Calculations on Au4In4TeSe7 in Pm, No. 6 with DFT-PBEsol yield a ΔEf of -0.29 eV per atom.